{"formula": "NbPdAu2", "sg": "P4/mmm", "xc": "r2SCAN", "nearest neighbours (Pd–Au) [Å]": 2.84, "nearest neighbours (Nb–Au) [Å]": 2.88}
{"formula": "tetragonal MgPt8", "sg": "I4/mmm", "xc": "r2SCAN", "nearest neighbours (Pt–Pt) [Å]": 2.74, "nearest neighbours (Mg–Pt) [Å]": 2.75}
{"formula": "tetragonal Nb3Mn3N", "sg": "I41md", "xc": "r2SCAN", "nearest neighbours (Nb–N) [Å]": 2.18, "nearest neighbours (Mn–Mn) [Å]": 2.40}
{"formula": "cubic TiRhIrGa", "sg": "F-43m", "xc": "r2SCAN", "nearest neighbours (Rh–Ga) [Å]": 2.65, "nearest neighbours (Ti–Ir) [Å]": 2.65}
{"formula": "monoclinic WICl3", "sg": "C2/m", "xc": "r2SCAN+U+rVV10", "nearest neighbours (W–Cl) [Å]": 2.32, "nearest neighbours (W–I) [Å]": 2.78}
{"formula": "monoclinic Y6Sb2AsSe3", "sg": "C2/m", "xc": "r2SCAN+rVV10", "nearest neighbours (Y–As) [Å]": 2.85, "nearest neighbours (Y–Se) [Å]": 2.88, "nearest neighbours (Y–Sb) [Å]": 3.00}
{"formula": "tetragonal Sr2Pd4Zn3Al", "sg": "P-4m2", "xc": "r2SCAN", "nearest neighbours (Pd–Al) [Å]": 2.54, "nearest neighbours (Pd–Zn) [Å]": 2.54, "nearest neighbours (Sr–Zn) [Å]": 3.28}
{"formula": "orthorhombic Tl2HfSnS5", "sg": "Cmc21", "xc": "r2SCAN+rVV10", "nearest neighbours (Sn–S) [Å]": 2.30, "nearest neighbours (Hf–S) [Å]": 2.34, "nearest neighbours (Tl–S) [Å]": 3.02}